Compound  Space group  Case  Theory  Strain-induced change in total energy [meV/atom]  Mean in-plane stress σ_∥ (positive = tensile) [GPa]
hexagonal titanium palladium germanide (TiPdGe)  P-62m  +1.2% biaxial strain in the (0001) plane  SevenNet-0 (machine-learned potential)  1.234  1.015